Calculations on Ir substituting for Al in θ-copper dialuminide with RPBE (remark: not checked against measurements) yield a relaxation volume ΔV$_{rel}$ of -5.6 Å³, a dE_f/dε for biaxial strain in the (001) plane, tension positive of -30 meV/% and a strain derivative of the defect formation energy under uniaxial tension along [100] of -10 meV/%.
Calculations on Cu substituting for Al in corundum (aluminum(III) oxide) (ground-state configuration in each charge state) with DFT (r2SCAN) (remark: not checked against measurements) yield a relaxation volume ΔV$_{rel}$ of the -2 charge state, Fermi energy at the valence band edge of 9.2 Å³, a defect relaxation volume in charge state -2 at E$_{F}$ = E$_{CBM}$ of -6.7 Å³, a ∂E^f/∂ε$_{biax}$, (001) plane, tensile ε > 0, q = -2, E$_{F}$ = VBM of -427 meV/% and a dE_f/dε (uniaxial stress ∥ [100], tensile ε > 0, q = -2, E$_{F}$ = E$_{VBM}$) of -150 meV/%.
With hybrid DFT (HSE06), we obtain for Ge substituting for Si adjacent to a vacancy on the Si sublattice in β-trisilicon tetranitride (ground-state configuration in each charge state) (remark: not checked against measurements) a relaxation volume ΔV$_{rel}$ of the -1 charge state, Fermi energy at the valence band edge of 2.3 Å³ and a defect relaxation volume in charge state -1 at E$_{F}$ = E$_{CBM}$ of 0.1 Å³.
Calculations on Si on Hf's site next to interstitial Cu in monoclinic HfO2 in P21/c (in its lowest form at each charge) with DD-r2SCAN (remark: not checked against measurements) yield a relaxation volume ΔV$_{rel}$ of the +2 charge state, Fermi energy at the valence band edge of -1.1 Å³ and a defect relaxation volume in charge state +2 at E$_{F}$ = E$_{CBM}$ of 1.4 Å³.
Calculations on Zn on a lattice site adjacent to Na in an interstitial position in diamond cubic elemental silicon in No. 227 (ground-state configuration in each charge state) with hybrid DFT (HSE06) yield a relaxation volume in charge state 0 of 17.5 Å³, a minimum dE_f/dε over defect orientations for biaxial tensile strain in the (001) plane, charge state 0 of -143 meV/%, a largest (most positive or least negative) strain derivative of the formation energy among defect orientations, (001) biaxial tension, q = 0 of -131 meV/%, a strain derivative of the defect formation energy for uniaxial stress along [110] (tensile strain positive), charge state 0, minimum over defect orientations of -86 meV/% and a strain derivative of the defect formation energy for uniaxial stress along [110] (tensile strain positive), charge state 0, maximum over defect orientations of -36 meV/%.
With hybrid DFT (HSE06), we obtain for Cl in an interstitial position in zinc-blende aluminium arsenide (ground-state configuration along the migration path) (remark: not checked against measurements) a relaxation volume ΔV$_{rel}$ of the +1 charge state, Fermi energy at the valence band edge of 22.4 Å³ and a defect relaxation volume in charge state +1 at E$_{F}$ = E$_{CBM}$ of 18.9 Å³.
Calculations on Si_Co–Co_i defect pair in CoSi$_{2}$ (cobalt disilicide) in No. 225 (lowest-energy configuration found) with DFT (r2SCAN) yield an Ω$_{rel}$ (supercell size: 96 sites) of 12.2 Å³, a Bader charge of the Si antisite atom of -0.44 e and a net atomic charge of interstitial Co from Bader analysis of -0.50 e.
With DD-r2SCAN, we obtain for N on C's site next to O on C's site in C in Fd-3m (in its lowest form at each charge) a relaxation volume in charge state 0 of 3.7 Å³, a minimum dE_f/dε over defect orientations for biaxial tensile strain in the (001) plane, charge state 0 of -262 meV/%, a largest (most positive or least negative) strain derivative of the formation energy among defect orientations, (001) biaxial tension, q = 0 of -54 meV/%, a strain derivative of the defect formation energy for uniaxial stress along [110] (tensile strain positive), charge state 0, minimum over defect orientations of -171 meV/% and a strain derivative of the defect formation energy for uniaxial stress along [110] (tensile strain positive), charge state 0, maximum over defect orientations of 107 meV/%.
With hybrid DFT (HSE06), we obtain for Hf in an interstitial position in wurtzite zinc monoxide (ground-state configuration along the migration path) (remark: not checked against measurements) a relaxation volume ΔV$_{rel}$ of the +4 charge state, Fermi energy at the valence band edge of 30.4 Å³ and a defect relaxation volume in charge state +4 at E$_{F}$ = E$_{CBM}$ of 40.7 Å³.
Calculations on C substituting for N adjacent to Ge substituting for Al in wurtzite aluminium nitride (ground-state configuration in each charge state) with DD-r2SCAN (remark: not checked against measurements) yield a relaxation volume ΔV$_{rel}$ of the +1 charge state, Fermi energy at the valence band edge of 4.2 Å³, a defect relaxation volume in charge state +1 at E$_{F}$ = E$_{CBM}$ of 11.2 Å³, a ∂E^f/∂ε$_{biax}$, (001) plane, tensile ε > 0, q = +1, E$_{F}$ = VBM of -26 meV/%, a minimum ∂E$_{form}$/∂ε over orientations, uniaxial tension along [100] with lateral relaxation, charge state +1, Fermi level at E$_{v}$ of -12 meV/% and an upper limit over orientations of the formation energy vs. tensile strain slope, uniaxial stress along [100], charge +1, Fermi energy at the valence band edge of -8 meV/%.
With DFT (r2SCAN), we obtain for interstitial H in TiC in Fm-3m (most stable site, H next to 1 C) (remark: rough, from a coarse k-mesh) a relaxation volume ΔV$_{rel}$ of 2.3 Å³.
With DFT (r2SCAN), we obtain for In on a lattice site in Al (aluminium) in No. 225 an Ω$_{rel}$ (supercell size: 216 sites) of 10.1 Å³ and a shortest defect–Al distance of 2.90 Å.